Computed values

[PBE0-D3(BJ) on r2SCAN+rVV10 geometries] a-Zr2Al2O7, reaction Zr-O + HCl → Zr-Cl + H-O of one molecule with one Zr-O bond, at one 2.32 Å bond picked as typical, with the attacked Zr bonded to 8 O, and the leaving O to 2 Al and 2 Zr at angles of 95°, 97° and 107° to the bond (remark: the same calculation in r2SCAN+rVV10 missed its lab check on reaction energies; a learned potential made the glass; other bonds change too; the search is unsure in glasses with a metal; the molecule falls apart with no barrier; the attacked bond doesn't fully break): reaction energy relative to the gas-phase molecule and the pristine glass (negative = exothermic) = 1.62 eV